We ran transition-state theory on optB88-vdW//r2SCAN+rVV10 on the reaction [C2H5S]* + HfCp(NMe2)3 → NMe2* + [C2H5S]Hf(C5H5)(NMe2)2 (HfCp(NMe2)3 = (cyclopentadienyl)tris(dimethylamido)hafnium) at a full inhibitor layer of ethanethiol (bound by EtSH → C2H5S* + ½ H2; 6.1 per nm²) on pristine W(110) (1.48 nm² periodic slab, gas held at 10 Pa) (remark: not checked against measurements; from a constrained structure, not a true saddle; the final products' energy is unknown; with estimated vibrations) and found that its log10 of the net rate per site in s⁻¹ at 150 °C, ignoring competing reactions is -77.2, its log10 of the net rate per site in s⁻¹ at 250 °C, ignoring competing reactions is -63.8 and its log10 of the net rate per site in s⁻¹ at 350 °C, ignoring competing reactions is -54.7.

We ran transition-state theory on rev-vdW-DF2//r2SCAN+rVV10 on the etch step (*O)2SiF2 + PF5(g) → (*O)SiF3 + *OPF4 (PF5 breaking the Si-O back bond; once the site has reacted with 1 HF) on single-silanol-terminated (101) surface of α-cristobalite SiO$_2$ with a hydroxyl density of 4.9 nm⁻² (1.63 nm² surface cell) (remark: r2SCAN+rVV10 missed its lab check on barriers; a barrierless path may exist) and found that its log10(r/s⁻¹) for barrier crossing per vacant site from the gas at 1 Torr and 25 °C is -23.9, its log10(r/s⁻¹) for barrier crossing per vacant site from the gas at 1 Torr and 250 °C is -14.1, its log10(r/s⁻¹) for barrier crossing per vacant site from the gas at 1 Torr and 600 °C is -8.7, its log₁₀[k(25 °C)/s⁻¹] for reaction from the adsorbed complex is -16.6, its log₁₀[k(250 °C)/s⁻¹] for reaction from the adsorbed complex is -5.5 and its log₁₀[k(600 °C)/s⁻¹] for reaction from the adsorbed complex is 0.4.

When a free-standing (100) film of 6 cation layers cut from brookite (Pbca) TiO2 (indexed on a 9.2 × 5.4 × 5.1 Å cell, with 3 H2O taken up on each face per 28 Å² cell) is calculated with r2SCAN+rVV10 (remark: not checked against measurements; these methods wrongly put other TiO2 phases below rutile), the energy relative to bulk rutile (P42/mnm) and isolated H$_2$O at 0 K is -185.3 meV per cation and the energy of the parent bulk crystal relative to bulk rutile (P42/mnm) is -15.8 meV per cation.

We ran r2SCAN+rVV10 on an (010)-oriented 180° domain boundary in polar orthorhombic Zr$_{0.944}$Ti$_{0.056}$O$_2$, space group Pca2_1 (tetragonal distortion pattern preserved across the wall, polar layers aligned, single random configuration of 216 sites) (remark: not checked against measurements; the walls aren't all flat) and found that its domain-wall energy is 249 mJ/m².

When Zr at the Σ5 (001) twist grain boundary in fcc Rh (on the most open Rh site of the GB, 1 solute/0.72 nm²) is calculated with r2SCAN meta-GGA (remark: this method missed its lab check), the solute binding energy relative to a substitutional site in bulk Rh, negative if bound is -0.54 eV.

When H-covered Pd(111) at a coverage of 1.3 H atoms/nm², starting from the clean surface (0.79 nm² surface cell) is calculated with r2SCAN+rVV10 (remark: its electronic state is in doubt; r2SCAN+rVV10's magnetism here may be an artefact), the broken backbonds per supercell is 0.0.

We ran DD-PBE0 on HSE06 geometries on La$_{\mathrm{Hf}}$-H$_{\mathrm{i}}$ in m-HfO$_2$ (charge -1, spin 1/2, about C1 symmetry, nucleus: Hf with 7 O at 2.03 to 2.26 Å and 1 H at 2.37 Å, with the most spin) (remark: hardly checked against measurements for such a metal; this charge is never the stable one; the orbital term is left out, and may be large; the isotropic part lacks core polarization) and found that its isotropic hyperfine coupling constant of ¹⁷⁷Hf is -17.3 MHz and its ¹⁷⁷Hf dipolar HFC A$_{dip}$ (A∥ = A$_{iso}$ + 2A_dip) is 7.53 MHz.

We ran r2SCAN meta-GGA on an O dangling bond (backed by one Si) near the interface of SiO2 on Si(111) (4.2 Å into the amorphous SiO2 from interface 1) (remark: one site in one model; one charge is only metastable; the defect moves or rebonds away from this site; the same calculation in HSE06 missed its lab check) and found that its thermodynamic charge-state transition energy (+1/-1) from the top of the silicon valence band is 1.02 eV.

We ran r2SCAN meta-GGA on wurtzite Al$_{0.75}$Sc$_{0.25}$N doped with 8.33% La on the cation sites ((0001) epitaxial film, +2% biaxial strain, alloy modeled by one Al$_{32}$Sc$_{12}$La$_4$N$_{48}$ SQS) (remark: the same calculation in HSE06 missed its lab check) and found that its calculated VBM–CBM gap (counting any defect levels) is 2.86 eV.

When V$_{\mathrm{In}}$ in InGaZnO$_4$ in #10 (Ga and Zn ordered in rows, charge -2, spin 1/2, on the In site with 6 O at a mean 2.19 Å, about Cs symmetry, nucleus: In with 6 O at 2.09 to 2.26 Å, 2.23 Å from the atom with the most spin, mean of 2 alike) is calculated with DD-PBE0 on HSE06 geometries (remark: the isotropic part lacks core polarization), the ¹¹⁵In isotropic hyperfine constant is -74.9 MHz and the ¹¹⁵In dipolar hyperfine coupling T (A∥ = A$_{iso}$ + 2T) is -2.09 MHz.

When the dissociation of RuOCl3⁻ into RuCl3 and O⁻ in the gas phase is calculated with ωB97M-V//ωB97X-D3(BJ) (remark: not checked against measurements; unsure, as CCSD(T) disagrees), the dissociation energy at 0 K is 6.51 eV.

We ran r2SCAN + Landauer transport on the (0001) twin interface in WC-type MoP (remark: this method missed its lab check on pure metals' clean boundaries) and found that its resistance–area product (RA) is 0.179 fΩ m², its mean probability of electron backscattering at the interface is 11.7 % and its specific Landauer conductance (per unit area) is 0.6536 ×10¹⁵ S/m².

We ran PBE0-D3(BJ)/SMD//B3LYP-D4 on Si–O bond cleavage in the silicon oxynitride cluster model Si(NHSiH$_3$)(OSiH$_3$)(OH)-OSiH$_3$ by HF in aqueous solution (3 additional explicit waters, etchant concentration 1 mol/L, associative mechanism, alternative to the lowest-energy path located) (remark: this method missed its lab check; a structure keeps a stray imaginary mode) and found that its Gibbs energy of activation at 25 °C taken as the largest increase from the reactants or any preceding minimum is 61.0 kJ mol⁻¹.

We ran RPBE//PBE0-D3(BJ) on the gas-phase reaction Al2Cl6 → 2 AlCl3 (remark: not checked against measurements) and found that its ΔH_298 of dissociation is 82.5 kJ mol⁻¹.

We ran scalar-relativistic ωB97M-V on a pair of neutral Cl and V atoms in vacuum (ΔE = E$_{pair}$ − ΣE_atom, lowest electronic state identified) (remark: not checked against measurements) and found that its pair potential V(r) at r = 0.5 Å is 832.4 eV, its pair potential V(r) at r = 0.6 Å is 495.0 eV, its pair potential V(r) at r = 0.7 Å is 304.8 eV, its pair potential V(r) at r = 0.8 Å is 183.3 eV, its pair potential V(r) at r = 0.9 Å is 111.0 eV and its pair potential V(r) at r = 1 Å is 69.82 eV.

We ran harmonic transition-state theory on rev-vdW-DF2 on splitting of chemisorbed SiClI into adsorbed SiCl and an iodine adatom on Si-terminated CoSi$_2$(111) (remark: this method missed its lab check on barriers; the saddle has no imaginary mode on a rigid slab) and found that its log10(k$_1$/s⁻¹), forward step, T = 200 °C is 10.3, its log10(k$_1$/s⁻¹), forward step, T = 300 °C is 10.7, its log10(k$_1$/s⁻¹), forward step, T = 400 °C is 11.0 and its log10 of the reverse rate constant in s⁻¹ at 300 °C, per site at unit coverages is 7.3.